Computed values

Compound & Functional & Heat of formation [eV/atom] & experiment \\
\hline
rhombohedral Bi$_{2}$Te$_{3}$ & rev-vdW-DF2 & -0.22 & formation enthalpy = -0.16 eV/atom (298 K) \\